DFT results

Crystal; Symmetry; System; Theory; Remark; Result
4H-SiC; -; C self-interstitial paired with interstitial O (C_i–O_i), spin magnetic moments of 0 and 1 μB in charge states +2 and +1, respectively; DD-r2SCAN + one-dimensional multiphonon theory with HSE06 coupling; "from an extrapolated curve; other routes probably dominate; such values missed their lab check badly, and real capture can be far faster"; electron trapping cross-section at 300 K, direct multiphonon mechanism, trap charge +2 before capture 1.9e-24 cm²
wurtzite ZnO; P63mc; Mg on Zn's site next to a vacancy of O, net spin 0 μB at charge +2 and 1 μB at charge +1; r2SCAN + one-dimensional multiphonon theory with HSE06 coupling; "one charge is never the lowest (negative U); the pair isn't bound at some charges; from an extrapolated curve; such values missed their lab check badly, and real capture can be far faster"; electron trapping cross-section at 300 K, direct multiphonon mechanism, trap charge +2 before capture 4.3e-14 cm²
GaAs; -; Au atom occupying a Ga lattice site (AuGa), spin magnetic moments of 2 and 1 μB in charge states 0 and -1, respectively; DD-r2SCAN + one-dimensional multiphonon theory with HSE06 coupling; "the spin is unsure; from an extrapolated curve; other routes probably dominate; such values missed their lab check badly, and real capture can be far faster"; σ_p (direct multiphonon, 300 K, q = -1) 2.3e-17 cm²
monoclinic InGaZnO4; P2/m; Ga on the Zn site paired with a Zn vacancy defect (GaZn–VZn), ordered cations, spin moment of 1 μB in the +2 charge state and 0 μB in the +1 charge state; HISS + one-dimensional multiphonon theory with HSE06 coupling; "one charge is never the lowest (negative U); depends on where the coupling is taken; such values missed their lab check badly, and real capture can be far faster"; σ_p (direct multiphonon, 300 K, q = +1) 2.3e-18 cm²
cubic Y2O3; Ia-3; Fe on Y's site, on the Y site with 6 O neighbours at a mean 2.28 Å, net spin 5 μB at charge 0 and 4 μB at charge -1; DD-r2SCAN + one-dimensional multiphonon theory with HSE06 coupling; such values missed their lab check badly, and real capture can be far faster; electron trapping cross-section at 300 K, direct multiphonon mechanism, trap charge 0 before capture 4.3e-19 cm²
AlN; -; As atom occupying an Al lattice site (AsAl), spin magnetic moments of 0 and 1 μB in charge states +2 and +1, respectively; r2SCAN + one-dimensional multiphonon theory with HSE06 coupling; "one charge is never the lowest (negative U); from an extrapolated curve; near or past the s-wave limit, so it only shows fast capture; such values missed their lab check badly, and real capture can be far faster"; electron trapping cross-section at 300 K, direct multiphonon mechanism, trap charge +2 before capture 2e-13 cm²
ordered Hf0.5Zr0.5O2; Pc; Y atom occupying a Zr lattice site paired with an O vacancy defect (YZr–VO), O site, CN = 1 Hf + 2 Zr, ⟨d⟩ = 2.11 Å, M = 1 μB (q = 0) and 0 μB (q = -1), metastable geometry for q = -1; HISS + one-dimensional multiphonon theory with HSE06 coupling; "the pair isn't bound at some charges; such values missed their lab check badly, and real capture can be far faster"; electron trapping cross-section at 300 K, direct multiphonon mechanism, trap charge 0 before capture 8.4e-16 cm²
rutile GeO2; P42/mnm; Ag on Ge's site, net spin 2 μB at charge -1 and 1 μB at charge -2; r2SCAN + one-dimensional multiphonon theory with HSE06 coupling; such values missed their lab check badly, and real capture can be far faster; electron trapping cross-section at 300 K, direct multiphonon mechanism, trap charge -1 before capture 5e-19 cm²
monoclinic ZrO2; P2_1/c; N atom occupying an O lattice site (NO), at the O site with 3 Zr neighbors (average distance 2.09 Å), spin moment 1 μB in the 0 charge state and 0 μB in the -1 charge state, with the -1 charge state in a metastable structure; r2SCAN + one-dimensional multiphonon theory with HSE06 coupling; "one charge is never the lowest (negative U); the host also self-traps holes; from an extrapolated curve; other routes probably dominate; near or past the s-wave limit, so it only shows fast capture; such values missed their lab check badly, and real capture can be far faster"; σ_p (direct multiphonon, 300 K, q = -1) 1.8e-13 cm²
quartz (SiO2); P3_221; Hf atom occupying a Si lattice site paired with interstitial F (Hf_Si–F_i), N↑ − N↓ equivalent to 1 μB at q = 0 and 0 μB at q = -1, higher-lying local minimum at q = 0; DD-r2SCAN + one-dimensional multiphonon theory with HSE06 coupling; "from an extrapolated curve; such values missed their lab check badly, and real capture can be far faster"; σ_p (direct multiphonon, 300 K, q = -1) 3e-16 cm²
monoclinic HfO2; -; S atom occupying an O lattice site paired with interstitial H (S_O–H_i), on O bonded to 3 Hf at 2.08 Å on average, magnetization 1 μB per cell at charge +2 and 0 μB per cell at charge +1; HISS + one-dimensional multiphonon theory with HSE06 coupling; "it has rearranged away from the named sites; one charge is never the lowest (negative U); the host also self-traps holes; such values missed their lab check badly, and real capture can be far faster"; σ_p (direct multiphonon, 300 K, q = +1) 6.2e-19 cm²
sapphire (Al2O3); -; La atom occupying an Al lattice site (LaAl), spin magnetic moments of 1 and 0 μB in charge states +1 and 0, respectively; HSE06 + one-dimensional multiphonon theory; "the carrier changes its orbital on the way; from an extrapolated curve; near or past the s-wave limit, so it only shows fast capture; such values missed their lab check badly, and real capture can be far faster"; "σ_p (direct multiphonon, 300 K, q = 0) 3.3e-14 cm²; σ_p (direct multiphonon, 150 K, q = 0) 4.9e-14 cm²; σ_p (direct multiphonon, 450 K, q = 0) 2.5e-14 cm²; hole capture coefficient C_p at 300 K by direct multiphonon capture, initial charge state 0 2.6e-07 cm³/s; thermal activation energy of σ_p near 300 K, hole capture by the defect in charge state 0 -0.02 eV"
GaP; -; P vacancy defect (VP), spin magnetic moments of 0 and 1 μB in charge states +3 and +2, respectively; HSE06 + one-dimensional multiphonon theory; "one charge is never the lowest (negative U); such values missed their lab check badly, and real capture can be far faster"; "σ_p (direct multiphonon, 300 K, q = +2) 1.3e-20 cm²; σ_p (direct multiphonon, 150 K, q = +2) 1.6e-21 cm²; σ_p (direct multiphonon, 450 K, q = +2) 3.1e-20 cm²; hole capture coefficient C_p at 300 K by direct multiphonon capture, initial charge state +2 1.9e-13 cm³/s; thermal activation energy of σ_p near 300 K, hole capture by the defect in charge state +2 0.06 eV"
sinoite (Si2N2O); -; vanadium atom occupying a Si lattice site, spin magnetic moments of 1 and 2 μB in charge states 0 and -1, respectively; HSE06 + one-dimensional multiphonon theory; "other routes probably dominate; such values missed their lab check badly, and real capture can be far faster"; "electron trapping cross-section at 300 K, direct multiphonon mechanism, trap charge 0 before capture 2.1e-24 cm²; electron trapping cross-section at 450 K, direct multiphonon mechanism, trap charge 0 before capture 1e-23 cm²; electron capture coefficient C_n at 300 K by direct multiphonon capture, initial charge state 0 3.7e-17 cm³/s; thermal activation energy of σ_n near 300 K, electron capture at q = 0 0.07 eV; σ_p (direct multiphonon, 300 K, q = -1) 1.3e-22 cm²; σ_p (direct multiphonon, 150 K, q = -1) 7.3e-23 cm²"
antiferrodistortive SrTiO3; -; Co atom occupying a Ti lattice site (CoTi), N↑ − N↓ equivalent to 1 μB at q = 0 and 2 μB at q = -1, higher-lying local minimum at q = -1; HISS + one-dimensional multiphonon theory with HSE06 coupling; "the spin is unsure; a lower electronic state was found; depends on the cell's size; may include a distortion of the host itself; other routes probably dominate; such values missed their lab check badly, and real capture can be far faster"; σ_p (direct multiphonon, 300 K, q = -1) 3e-15 cm²
MgO; -; N atom occupying an O lattice site (NO), spin magnetic moments of 1 and 0 μB in charge states 0 and -1, respectively; HISS + one-dimensional multiphonon theory with HSE06 coupling; "from an extrapolated curve; other routes probably dominate; such values missed their lab check badly, and real capture can be far faster"; σ_p (direct multiphonon, 300 K, q = -1) 2.2e-18 cm²
β-Ga2O3; C2/m; Be on Ga's site next to a vacancy of O, on the Ga site with 6 O neighbours at a mean 2.00 Å and the O site with 3 Ga neighbours at a mean 1.87 Å, net spin 1 μB at charge 0 and 0 μB at charge -1, in a metastable form at charge 0; HISS + one-dimensional multiphonon theory with HSE06 coupling; "one charge is never the lowest (negative U); such values missed their lab check badly, and real capture can be far faster"; electron trapping cross-section at 300 K, direct multiphonon mechanism, trap charge 0 before capture 1.2e-14 cm²
GaN; -; As atom occupying a N lattice site paired with an As atom occupying a N lattice site (AsN–AsN), spin magnetic moments of 1 and 0 μB in charge states +1 and 0, respectively; HSE06 + one-dimensional multiphonon theory; "from an extrapolated curve; such values missed their lab check badly, and real capture can be far faster"; "σ_p (direct multiphonon, 300 K, q = 0) 6.1e-17 cm²; σ_p (direct multiphonon, 150 K, q = 0) 3e-17 cm²; σ_p (direct multiphonon, 450 K, q = 0) 1.3e-16 cm²; hole capture coefficient C_p at 300 K by direct multiphonon capture, initial charge state 0 6.1e-10 cm³/s; thermal activation energy of σ_p near 300 K, hole capture by the defect in charge state 0 0.04 eV"
Si; -; substitutional In atom paired with a substitutional In atom (InSi–InSi), spin magnetic moments of 0 and 1 μB in charge states 0 and -1, respectively; DD-r2SCAN + one-dimensional multiphonon theory with HSE06 coupling; "from an extrapolated curve; such values missed their lab check badly, and real capture can be far faster"; electron trapping cross-section at 300 K, direct multiphonon mechanism, trap charge 0 before capture 2.5e-17 cm²
bixbyite In2O3; Ia-3; N on O's site next to a vacancy of In, on the In site with 6 O neighbours at a mean 2.19 Å, net spin 0 μB at charge +2 and 1 μB at charge +1; HISS + one-dimensional multiphonon theory with HSE06 coupling; "it has rearranged away from the named sites; one charge is never the lowest (negative U); the host also self-traps holes; the repulsion is overstated; such values missed their lab check badly, and real capture can be far faster"; σ_p (direct multiphonon, 300 K, q = +1) 2.3e-24 cm²
beta-Si3N4; P6_3/m; Al atom occupying a Si lattice site paired with a C atom occupying a Si lattice site (AlSi–CSi), spin magnetic moments of 0 and 1 μB in charge states -1 and -2, respectively; HSE06 + one-dimensional multiphonon theory; "the pair isn't bound at some charges; such values missed their lab check badly, and real capture can be far faster"; "electron trapping cross-section at 300 K, direct multiphonon mechanism, trap charge -1 before capture 2.9e-20 cm²; electron trapping cross-section at 150 K, direct multiphonon mechanism, trap charge -1 before capture 3.1e-22 cm²; electron trapping cross-section at 450 K, direct multiphonon mechanism, trap charge -1 before capture 3.5e-19 cm²; electron capture coefficient C_n at 300 K by direct multiphonon capture, initial charge state -1 4.1e-13 cm³/s; thermal activation energy of σ_n near 300 K, electron capture at q = -1 0.17 eV"
sphalerite (ZnS); -; Zn vacancy defect (VZn), spin magnetic moments of 1 and 0 μB in charge states +1 and 0, respectively; HISS + one-dimensional multiphonon theory with HSE06 coupling; "the carrier changes its orbital on the way; from an extrapolated curve; near or past the s-wave limit, so it only shows fast capture; such values missed their lab check badly, and real capture can be far faster"; σ_p (direct multiphonon, 300 K, q = 0) 9.5e-14 cm²
hexagonal La2O3; P-3m1; Sb on La's site, net spin 0 μB at charge +2 and 1 μB at charge +1, in a metastable form at charge +2; r2SCAN + one-dimensional multiphonon theory with HSE06 coupling; "one charge is never the lowest (negative U); the host also self-traps holes; depends on where the coupling is taken; such values missed their lab check badly, and real capture can be far faster"; σ_p (direct multiphonon, 300 K, q = +1) 9.8e-16 cm²
rutile TiO2; P42/mnm; Ni on Ti's site, net spin 0 μB at charge 0 and 1 μB at charge -1; HSE06 + one-dimensional multiphonon theory; "the same atoms are lower as another defect; the spin is unsure; a lower electronic state was found; depends on the cell's size; from an extrapolated curve; such values missed their lab check badly, and real capture can be far faster"; "electron trapping cross-section at 300 K, direct multiphonon mechanism, trap charge 0 before capture 4.9e-24 cm²; electron trapping cross-section at 450 K, direct multiphonon mechanism, trap charge 0 before capture 6.4e-23 cm²; electron capture coefficient C_n at 300 K by direct multiphonon capture, initial charge state 0 6.1e-17 cm³/s; thermal activation energy of σ_n near 300 K, electron capture at q = 0 0.14 eV"
GaSb; -; vanadium atom occupying a Ga lattice site, spin magnetic moments of 2 and 3 μB in charge states 0 and -1, respectively; DD-r2SCAN + one-dimensional multiphonon theory with HSE06 coupling; "other routes probably dominate; such values missed their lab check badly, and real capture can be far faster"; σ_p (direct multiphonon, 300 K, q = -1) 3.3e-20 cm²
CdTe; -; Pb atom occupying a Cd lattice site (PbCd), spin magnetic moments of 0 and 1 μB in charge states +2 and +1, respectively; HISS + one-dimensional multiphonon theory with HSE06 coupling; "other routes probably dominate; such values missed their lab check badly, and real capture can be far faster"; σ_p (direct multiphonon, 300 K, q = +1) 3.3e-20 cm²
InP; -; Ta atom occupying an In lattice site (TaIn), spin magnetic moments of 0 and 1 μB in charge states +2 and +1, respectively; DD-r2SCAN + one-dimensional multiphonon theory with HSE06 coupling; "the carrier changes its orbital on the way; other routes probably dominate; such values missed their lab check badly, and real capture can be far faster"; σ_p (direct multiphonon, 300 K, q = +1) 6.3e-23 cm²
BN; F-43m; Cr on B's site, net spin 3 μB at charge 0 and 4 μB at charge -1; r2SCAN + one-dimensional multiphonon theory with HSE06 coupling; "the carrier changes its orbital on the way; from an extrapolated curve; such values missed their lab check badly, and real capture can be far faster"; electron trapping cross-section at 300 K, direct multiphonon mechanism, trap charge 0 before capture 1.1e-15 cm²
rutile SnO2; -; C atom occupying an O lattice site (CO), spin magnetic moments of 0 and 1 μB in charge states 0 and -1, respectively; HSE06 + one-dimensional multiphonon theory; "one charge is never the lowest (negative U); a lower electronic state was found; other routes probably dominate; such values missed their lab check badly, and real capture can be far faster"; "electron trapping cross-section at 300 K, direct multiphonon mechanism, trap charge 0 before capture 2.4e-19 cm²; electron trapping cross-section at 150 K, direct multiphonon mechanism, trap charge 0 before capture 4e-19 cm²; electron trapping cross-section at 450 K, direct multiphonon mechanism, trap charge 0 before capture 1.7e-19 cm²; electron capture coefficient C_n at 300 K by direct multiphonon capture, initial charge state 0 6e-12 cm³/s; thermal activation energy of σ_n near 300 K, electron capture at q = 0 -0.02 eV; σ_p (direct multiphonon, 300 K, q = -1) 1.5e-18 cm²"